Computed values

## amorphous In-Zn oxide (In:Zn = 1:3), metal with a share of the trapped electrons at interstitial H (charge -1; with two electrons trapped on metals)
LAK on r²SCAN geometries results
remark: such values missed their lab check, which had only other elements; a learned potential made the glass; most sites may ionize in a larger cell; most sites include a lasting rearrangement of the glass; most sites are probably less stable than at charge +1
average magnitude of C_Q = e²qQ/h for ¹¹⁵In over the 3 sites with In–O coordination number 5: 144 MHz

## In-Ga-Zn oxide (amorphous, 3:1:1 metal atomic ratio), nearest metal to an H on metal at interstitial H (charge -1)
LAK on r²SCAN geometries results
remark: such values missed their lab check, which had only other elements; a learned potential made the glass; some sites aren't minima in HSE06; some sites include a lasting rearrangement of the glass; most sites probably have a lower form
mean absolute nuclear quadrupole coupling constant C_Q of indium-115 across 18 sites where that atom is indium: 269 MHz
unsigned quadrupolar coupling C_Q of the ¹¹⁵In nucleus, lowest value among 18 sites where the species is In: 129 MHz
largest ¹¹⁵In NMR quadrupolar coupling magnitude C_Q among 18 sites where the atom in question is indium: 428 MHz
standard deviation (1σ) of the magnitude of the ¹¹⁵In quadrupolar coupling constant C_Q over 18 In sites: 80 MHz
size of the quadrupole coupling C_Q of ¹¹⁵In, mean over the 4 sites where it's bonded to 4 O and 1 H: 262 MHz
size of the quadrupole coupling C_Q of ¹¹⁵In, mean over the 14 sites where it's bonded to 5 O and 1 H: 271 MHz